Calculations on Ba2Ca2GaSn (space group P-1, #2) with r2SCAN+SOC (remark: doubtful: it includes the strain energy of another functional's geometry) yield an alloy formation enthalpy from the C2/m parent compounds BaCaGa and BaCaSn of -4.997 meV per atom.